Relaxed structures from a DFT study of the ligand transfer F* + HCOOH → HCOO* + HF, which hands HCOO to a top Sc atom (originally bonded to 5 F) on ScF3(100) at its fivefold site

They can include metastable forms and reference structures, such as a clean host or a free molecule. Learned potentials proposed many of the starting structures, and made any amorphous part.

A slab (CF90H2O2Sc30), relaxed in r2SCAN+rVV10 with the first 35 atoms held:
125
Lattice="12.7155 0 0 0 12.7155 0 0 0 27.5" pbc="T T F"
F 8.837 1.39 6.002
F 1.21 3.934 6.002
F 6.298 6.477 6
F 11.379 9.02 6.001
F 3.749 11.561 6.002
Sc 8.912 1.263 7.825
Sc 1.282 3.806 7.824
Sc 6.368 6.349 7.822
Sc 11.455 8.892 7.823
Sc 3.825 11.435 7.824
F 10.866 0.598 7.906
F 0.639 1.844 7.917
F 3.237 3.141 7.907
F 5.725 4.387 7.915
F 8.323 5.684 7.906
F 10.812 6.931 7.918
F 0.694 8.227 7.902
F 3.183 9.474 7.919
F 5.78 10.771 7.904
F 8.268 12.017 7.918
F 4.487 0.663 8.087
F 6.963 1.904 8.101
F 9.573 3.205 8.089
F 12.049 4.447 8.099
F 1.943 5.748 8.091
F 4.419 6.989 8.096
F 7.029 8.292 8.088
F 9.506 9.533 8.1
F 12.117 10.835 8.087
F 1.877 12.076 8.102
Sc 0.005 0.001 8.293
Sc 5.091 2.544 8.293
Sc 10.177 5.087 8.293
Sc 2.548 7.63 8.292
Sc 7.634 10.173 8.293
F 8.979 1.147 10.003
F 1.344 3.694 9.972
F 6.421 6.215 9.972
F 11.525 8.792 9.968
F 3.912 11.313 9.974
F 12.623 0.137 10.207
F 5.007 2.694 10.206
F 10.093 5.221 10.205
F 2.474 7.768 10.208
F 7.544 10.338 10.204
Sc 1.28 3.805 11.924
Sc 6.367 6.349 11.924
F 6.966 8.275 11.915
Sc 11.45 8.89 11.919
Sc 3.819 11.438 11.925
F 1.897 12.039 11.921
F 4.426 0.645 12.002
Sc 8.908 1.26 11.984
F 6.973 1.87 11.971
F 9.527 3.191 12.011
F 12.073 4.417 11.988
F 1.884 5.733 12.002
F 4.439 6.956 12
F 9.521 9.501 11.984
F 12.057 10.813 12.018
F 0.677 1.895 12.197
F 3.188 3.208 12.195
F 5.76 4.447 12.23
F 8.273 5.749 12.214
F 10.849 6.983 12.154
F 0.645 8.294 12.211
F 3.22 9.527 12.208
Sc 7.628 10.156 12.245
F 5.725 10.833 12.24
F 8.302 12.048 12.237
F 10.828 0.647 12.253
Sc 5.096 2.536 12.267
Sc 10.181 5.077 12.266
Sc 2.55 7.622 12.269
Sc 0.014 12.704 12.262
F 8.78 1.435 13.999
F 1.203 3.939 13.992
F 6.315 6.571 13.995
F 11.346 8.99 13.987
F 3.683 11.598 13.999
F 5.109 2.433 14.22
F 10.281 5.062 14.22
F 2.61 7.505 14.225
F 7.62 9.866 14.2
F 0.241 12.538 14.205
F 10.822 0.581 15.747
F 8.244 12.031 15.755
Sc 1.281 3.812 15.905
Sc 6.367 6.384 15.906
Sc 11.433 8.884 15.899
Sc 3.776 11.463 15.911
Sc 8.919 1.23 15.98
F 0.681 1.924 16.138
F 9.556 3.132 16.125
F 3.149 3.182 16.125
F 5.757 4.507 16.101
F 8.237 5.759 16.107
F 0.591 8.25 16.089
F 3.181 9.576 16.095
F 5.652 10.787 16.147
F 7.026 1.861 16.226
F 10.834 7.023 16.204
F 4.435 0.578 16.283
F 12.149 4.417 16.301
F 1.913 5.658 16.286
F 4.508 6.981 16.281
F 9.564 9.5 16.255
Sc 7.62 10.185 16.257
F 12.079 10.725 16.268
Sc 12.683 12.707 16.305
Sc 5.115 2.542 16.359
Sc 10.176 5.05 16.362
Sc 2.545 7.623 16.362
F 6.978 8.23 16.409
F 1.942 12.048 16.417
O 9.176 0.841 18.008
F 12.281 0.154 18.109
F 7.768 10.591 18.115
F 5.049 2.662 18.188
F 10.079 5.083 18.193
F 2.483 7.767 18.188
C 9.662 0.377 19.043
H 8.717 11.433 18.952
O 9.381 11.935 19.526
H 10.372 0.948 19.643

A slab (CF90H2O2Sc30), relaxed in r2SCAN+rVV10 with the first 35 atoms held:
125
Lattice="12.7155 0 0 0 12.7155 0 0 0 27.5" pbc="T T F"
F 8.837 1.39 6.002
F 1.21 3.934 6.002
F 6.298 6.477 6
F 11.379 9.02 6.001
F 3.749 11.561 6.002
Sc 8.912 1.263 7.825
Sc 1.282 3.806 7.824
Sc 6.368 6.349 7.822
Sc 11.455 8.892 7.823
Sc 3.825 11.435 7.824
F 10.866 0.598 7.906
F 0.639 1.844 7.917
F 3.237 3.141 7.907
F 5.725 4.387 7.915
F 8.323 5.684 7.906
F 10.812 6.931 7.918
F 0.694 8.227 7.902
F 3.183 9.474 7.919
F 5.78 10.771 7.904
F 8.268 12.017 7.918
F 4.487 0.663 8.087
F 6.963 1.904 8.101
F 9.573 3.205 8.089
F 12.049 4.447 8.099
F 1.943 5.748 8.091
F 4.419 6.989 8.096
F 7.029 8.292 8.088
F 9.506 9.533 8.1
F 12.117 10.835 8.087
F 1.877 12.076 8.102
Sc 0.005 0.001 8.293
Sc 5.091 2.544 8.293
Sc 10.177 5.087 8.293
Sc 2.548 7.63 8.292
Sc 7.634 10.173 8.293
F 8.953 1.213 10.002
F 1.303 3.715 9.974
F 6.427 6.239 9.971
F 11.534 8.827 9.973
F 3.895 11.324 9.974
F 12.665 0.11 10.209
F 5.066 2.671 10.206
F 10.099 5.154 10.212
F 2.467 7.765 10.209
F 7.537 10.264 10.206
Sc 1.274 3.81 11.928
Sc 6.36 6.353 11.923
Sc 11.45 8.897 11.928
Sc 3.823 11.438 11.926
F 4.417 0.655 11.999
Sc 8.912 1.263 11.986
F 1.848 5.746 12.021
F 4.427 6.939 11.985
F 6.948 8.278 12.023
F 9.519 9.483 12.007
F 1.896 12.026 11.98
F 6.97 1.87 12.101
F 3.196 3.238 12.086
F 9.493 3.207 12.134
F 12.062 4.39 12.069
F 10.874 6.977 12.065
F 12.039 10.822 12.069
F 8.314 12.049 12.11
F 10.847 0.687 12.162
F 0.705 1.893 12.199
F 5.776 4.437 12.203
F 8.276 5.774 12.2
F 0.653 8.321 12.223
F 3.237 9.524 12.205
F 5.731 10.85 12.216
Sc 5.083 2.544 12.254
Sc 10.177 5.095 12.274
Sc 2.547 7.626 12.271
Sc 7.634 10.169 12.271
Sc 0.014 12.711 12.275
F 8.892 1.201 14.004
F 1.328 3.892 14.011
F 6.274 6.47 13.992
F 11.328 8.896 14.007
F 3.732 11.599 13.996
F 4.885 2.516 14.218
F 10.299 5.258 14.225
F 2.634 7.509 14.227
F 7.674 10.081 14.227
F 0.127 12.591 14.228
F 6.97 1.918 15.848
F 9.554 3.196 15.823
Sc 1.294 3.803 15.929
Sc 6.355 6.38 15.904
Sc 11.426 8.875 15.927
Sc 3.797 11.455 15.908
F 10.8 0.623 16.025
Sc 8.903 1.293 15.994
F 0.686 1.928 16.125
F 5.717 4.496 16.136
F 0.592 8.236 16.072
F 3.199 9.571 16.108
F 5.663 10.829 16.145
F 8.223 5.747 16.162
F 6.974 8.224 16.241
F 8.26 12.112 16.152
F 4.418 0.603 16.305
Sc 5.113 2.533 16.288
F 12.158 4.435 16.271
Sc 10.174 5.053 16.333
F 1.927 5.656 16.27
F 4.505 6.971 16.318
F 9.576 9.504 16.263
F 12.081 10.715 16.278
F 1.954 12.04 16.332
F 3.151 3.183 16.373
F 10.831 7.025 16.392
Sc 2.544 7.625 16.364
Sc 7.628 10.194 16.374
Sc 12.697 12.699 16.365
O 8.795 1.677 18.04
F 5.539 2.536 18.148
F 9.977 4.695 18.141
F 12.61 0.128 18.192
F 2.444 7.743 18.19
F 7.56 10.215 18.206
H 6.825 2.666 18.961
C 8.716 2.351 19.071
O 7.63 2.852 19.541
H 9.597 2.552 19.682

A slab (CF90H2O2Sc30), relaxed in r2SCAN+rVV10 with the first 35 atoms held:
125
Lattice="12.7155 0 0 0 12.7155 0 0 0 27.5" pbc="T T F"
F 8.837 1.39 6.002
F 1.21 3.934 6.002
F 6.298 6.477 6
F 11.379 9.02 6.001
F 3.749 11.561 6.002
Sc 8.912 1.263 7.825
Sc 1.282 3.806 7.824
Sc 6.368 6.349 7.822
Sc 11.455 8.892 7.823
Sc 3.825 11.435 7.824
F 10.866 0.598 7.906
F 0.639 1.844 7.917
F 3.237 3.141 7.907
F 5.725 4.387 7.915
F 8.323 5.684 7.906
F 10.812 6.931 7.918
F 0.694 8.227 7.902
F 3.183 9.474 7.919
F 5.78 10.771 7.904
F 8.268 12.017 7.918
F 4.487 0.663 8.087
F 6.963 1.904 8.101
F 9.573 3.205 8.089
F 12.049 4.447 8.099
F 1.943 5.748 8.091
F 4.419 6.989 8.096
F 7.029 8.292 8.088
F 9.506 9.533 8.1
F 12.117 10.835 8.087
F 1.877 12.076 8.102
Sc 0.005 0.001 8.293
Sc 5.091 2.544 8.293
Sc 10.177 5.087 8.293
Sc 2.548 7.63 8.292
Sc 7.634 10.173 8.293
F 8.992 1.16 9.99
F 1.345 3.699 9.972
F 6.424 6.225 9.974
F 11.53 8.81 9.967
F 3.908 11.318 9.976
F 12.618 0.123 10.209
F 4.998 2.695 10.205
F 10.092 5.195 10.207
F 2.477 7.764 10.209
F 7.545 10.314 10.206
F 6.973 1.868 11.944
Sc 1.284 3.805 11.924
Sc 6.37 6.35 11.926
Sc 11.451 8.891 11.919
Sc 3.82 11.438 11.928
F 1.894 12.031 11.927
F 4.419 0.648 12.01
Sc 8.909 1.26 11.964
F 9.524 3.193 12.047
F 12.073 4.407 12.001
F 1.878 5.735 12.01
F 4.439 6.949 12.006
F 6.963 8.276 11.95
F 9.522 9.493 11.997
F 10.862 6.978 12.113
F 12.048 10.816 12.052
F 0.688 1.892 12.183
F 3.194 3.215 12.201
F 5.771 4.444 12.221
F 8.279 5.754 12.211
F 0.651 8.304 12.208
F 3.229 9.524 12.208
F 5.728 10.843 12.235
F 8.314 12.048 12.196
F 10.831 0.661 12.255
Sc 5.101 2.537 12.265
Sc 10.185 5.082 12.27
Sc 2.552 7.622 12.27
Sc 7.63 10.159 12.263
Sc 0.015 12.706 12.266
F 8.738 1.391 13.976
F 1.205 3.918 13.994
F 6.32 6.545 13.999
F 11.343 8.931 13.989
F 3.684 11.592 14.003
F 5.13 2.441 14.22
F 10.294 5.133 14.226
F 2.609 7.505 14.227
F 7.631 9.941 14.217
F 0.247 12.568 14.213
F 10.83 0.612 15.743
Sc 8.924 1.253 15.944
Sc 1.285 3.811 15.907
Sc 6.371 6.386 15.912
Sc 11.434 8.877 15.903
Sc 3.779 11.465 15.917
F 8.281 12.059 15.874
F 9.555 3.158 16.02
F 3.156 3.189 16.122
F 5.765 4.507 16.118
F 8.245 5.768 16.146
F 0.597 8.25 16.091
F 3.182 9.576 16.103
F 0.689 1.927 16.186
F 7.034 1.872 16.232
F 9.574 9.488 16.248
F 12.08 10.726 16.239
F 5.649 10.808 16.173
F 4.425 0.59 16.272
F 12.151 4.421 16.29
F 1.914 5.657 16.289
F 4.507 6.976 16.283
F 10.845 7.023 16.297
Sc 7.626 10.191 16.328
Sc 12.682 12.708 16.313
Sc 5.119 2.545 16.359
Sc 10.181 5.054 16.365
Sc 2.547 7.623 16.363
F 6.972 8.227 16.399
F 1.939 12.047 16.433
O 9.246 1.096 18.039
F 12.221 0.123 18.107
F 7.776 10.53 18.148
F 5.06 2.649 18.191
F 10.083 4.921 18.2
F 2.476 7.756 18.191
C 9.479 0.37 18.997
H 9.288 12.009 18.999
H 10.093 1.781 20.042
O 9.936 0.825 20.129

A slab (CF89HO2Sc30), relaxed in r2SCAN+rVV10 with the first 35 atoms held:
123
Lattice="12.7155 0 0 0 12.7155 0 0 0 27.5" pbc="T T F"
F 8.837 1.39 6.002
F 1.21 3.934 6.002
F 6.298 6.477 6
F 11.379 9.02 6.001
F 3.749 11.561 6.002
Sc 8.912 1.263 7.825
Sc 1.282 3.806 7.824
Sc 6.368 6.349 7.822
Sc 11.455 8.892 7.823
Sc 3.825 11.435 7.824
F 10.866 0.598 7.906
F 0.639 1.844 7.917
F 3.237 3.141 7.907
F 5.725 4.387 7.915
F 8.323 5.684 7.906
F 10.812 6.931 7.918
F 0.694 8.227 7.902
F 3.183 9.474 7.919
F 5.78 10.771 7.904
F 8.268 12.017 7.918
F 4.487 0.663 8.087
F 6.963 1.904 8.101
F 9.573 3.205 8.089
F 12.049 4.447 8.099
F 1.943 5.748 8.091
F 4.419 6.989 8.096
F 7.029 8.292 8.088
F 9.506 9.533 8.1
F 12.117 10.835 8.087
F 1.877 12.076 8.102
Sc 0.005 0.001 8.293
Sc 5.091 2.544 8.293
Sc 10.177 5.087 8.293
Sc 2.548 7.63 8.292
Sc 7.634 10.173 8.293
F 9.009 1.156 10
F 1.384 3.683 9.972
F 6.446 6.212 9.966
F 11.547 8.801 9.969
F 3.922 11.315 9.966
F 12.597 0.136 10.21
F 4.964 2.699 10.208
F 10.051 5.207 10.203
F 2.452 7.774 10.206
F 7.537 10.326 10.203
F 6.989 1.908 11.895
Sc 1.288 3.807 11.922
F 12.086 4.445 11.904
Sc 6.375 6.349 11.916
F 4.456 6.988 11.944
F 7.011 8.26 11.943
Sc 11.46 8.894 11.922
Sc 3.827 11.437 11.915
F 1.912 12.073 11.899
F 4.464 0.639 12.008
Sc 8.908 1.261 11.97
F 1.932 5.719 11.997
F 9.545 9.534 11.954
F 12.094 10.808 12.042
F 9.564 3.176 12.06
F 10.827 6.994 12.121
F 0.659 1.908 12.189
F 5.735 4.453 12.211
F 8.269 5.714 12.249
F 0.645 8.263 12.235
F 3.2 9.536 12.198
F 5.724 10.805 12.245
F 8.287 12.064 12.207
F 10.817 0.632 12.312
Sc 5.111 2.535 12.262
F 3.185 3.175 12.289
Sc 10.195 5.081 12.256
Sc 2.562 7.62 12.263
Sc 7.643 10.156 12.258
Sc 0.023 12.708 12.271
F 8.656 1.414 14.001
F 1.077 3.988 13.977
F 6.238 6.552 13.975
F 11.322 8.97 13.991
F 3.673 11.604 13.973
F 5.299 2.403 14.223
F 10.378 5.087 14.202
F 2.66 7.481 14.216
F 7.722 9.925 14.199
F 0.272 12.567 14.21
F 10.912 0.58 15.866
Sc 9.059 1.209 15.928
F 3.13 3.207 15.904
Sc 1.239 3.833 15.883
Sc 6.372 6.38 15.882
Sc 11.466 8.886 15.906
Sc 3.856 11.435 15.875
F 8.333 12.059 15.894
F 9.599 3.132 16.003
F 8.244 5.733 15.955
F 0.622 8.23 16.039
F 5.722 10.799 16.002
F 0.717 1.935 16.137
F 5.77 4.49 16.118
F 3.242 9.555 16.067
F 4.478 0.583 16.225
F 10.853 7.026 16.239
F 12.158 10.718 16.233
Sc 5.027 2.572 16.321
Sc 10.167 5.07 16.332
F 1.925 5.651 16.291
F 4.522 6.959 16.313
F 7.02 8.197 16.335
F 9.627 9.513 16.327
Sc 7.672 10.168 16.327
F 12.132 4.428 16.37
Sc 2.568 7.618 16.357
F 2.041 12.03 16.401
Sc 0.096 12.679 16.351
O 7.034 1.884 16.717
C 7.507 1.689 17.91
O 8.671 1.281 18.039
F 4.779 2.702 18.145
F 9.863 5.037 18.138
F 7.506 10.441 18.131
F 12.572 0.098 18.157
F 2.462 7.79 18.175
H 6.858 1.894 18.767

A slab (CF90H2O2Sc30), relaxed in r2SCAN+rVV10 with the first 35 atoms held:
125
Lattice="12.7155 0 0 0 12.7155 0 0 0 27.5" pbc="T T F"
F 8.837 1.39 6.002
F 1.21 3.934 6.002
F 6.298 6.477 6
F 11.379 9.02 6.001
F 3.749 11.561 6.002
Sc 8.912 1.263 7.825
Sc 1.282 3.806 7.824
Sc 6.368 6.349 7.822
Sc 11.455 8.892 7.823
Sc 3.825 11.435 7.824
F 10.866 0.598 7.906
F 0.639 1.844 7.917
F 3.237 3.141 7.907
F 5.725 4.387 7.915
F 8.323 5.684 7.906
F 10.812 6.931 7.918
F 0.694 8.227 7.902
F 3.183 9.474 7.919
F 5.78 10.771 7.904
F 8.268 12.017 7.918
F 4.487 0.663 8.087
F 6.963 1.904 8.101
F 9.573 3.205 8.089
F 12.049 4.447 8.099
F 1.943 5.748 8.091
F 4.419 6.989 8.096
F 7.029 8.292 8.088
F 9.506 9.533 8.1
F 12.117 10.835 8.087
F 1.877 12.076 8.102
Sc 0.005 0.001 8.293
Sc 5.091 2.544 8.293
Sc 10.177 5.087 8.293
Sc 2.548 7.63 8.292
Sc 7.634 10.173 8.293
F 8.98 1.147 10.003
F 1.345 3.693 9.971
F 6.423 6.214 9.972
F 11.527 8.791 9.967
F 3.913 11.312 9.974
F 12.623 0.138 10.206
F 5.007 2.696 10.205
F 10.093 5.22 10.205
F 2.472 7.77 10.208
F 7.543 10.339 10.203
Sc 1.28 3.804 11.924
Sc 6.367 6.348 11.924
F 6.962 8.276 11.915
Sc 11.45 8.89 11.918
Sc 3.819 11.437 11.925
F 1.896 12.033 11.92
F 4.421 0.646 11.999
Sc 8.908 1.259 11.984
F 6.971 1.864 11.969
F 9.522 3.192 12.012
F 12.072 4.411 11.987
F 1.879 5.734 12.001
F 4.438 6.95 11.997
F 9.52 9.495 11.98
F 12.053 10.814 12.018
F 0.685 1.892 12.197
F 3.19 3.212 12.197
F 5.767 4.444 12.231
F 8.275 5.753 12.216
F 10.855 6.981 12.152
F 0.647 8.297 12.214
F 3.226 9.524 12.209
Sc 7.629 10.155 12.246
F 5.727 10.836 12.241
F 8.308 12.045 12.237
F 10.83 0.651 12.254
Sc 5.097 2.535 12.266
Sc 10.182 5.076 12.267
Sc 2.55 7.621 12.268
Sc 0.014 12.703 12.262
F 8.779 1.434 13.998
F 1.2 3.938 13.992
F 6.311 6.573 13.995
F 11.34 8.989 13.985
F 3.685 11.6 13.998
F 5.11 2.431 14.219
F 10.285 5.063 14.221
F 2.615 7.501 14.224
F 7.624 9.866 14.2
F 0.24 12.537 14.206
F 10.824 0.583 15.75
F 8.248 12.03 15.756
Sc 1.281 3.811 15.905
Sc 6.368 6.385 15.906
Sc 11.434 8.881 15.896
Sc 3.778 11.464 15.911
Sc 8.92 1.231 15.979
F 0.683 1.922 16.14
F 9.554 3.134 16.12
F 3.149 3.182 16.121
F 5.758 4.508 16.097
F 8.239 5.76 16.105
F 0.594 8.249 16.08
F 3.185 9.575 16.094
F 5.655 10.79 16.147
F 7.025 1.859 16.223
F 10.836 7.022 16.207
F 4.432 0.58 16.284
F 12.149 4.416 16.305
F 1.916 5.657 16.285
F 4.51 6.982 16.287
F 9.566 9.498 16.257
Sc 7.623 10.186 16.258
F 12.078 10.723 16.264
Sc 12.683 12.705 16.307
Sc 5.116 2.543 16.357
Sc 10.176 5.049 16.362
Sc 2.546 7.622 16.361
F 6.979 8.231 16.408
F 1.942 12.044 16.415
O 9.171 0.849 18.01
F 12.282 0.148 18.111
F 7.77 10.595 18.116
F 5.052 2.667 18.185
F 10.073 5.076 18.194
F 2.472 7.768 18.186
H 8.704 11.447 18.962
C 9.649 0.391 19.051
O 9.358 11.955 19.542
H 10.358 0.964 19.649
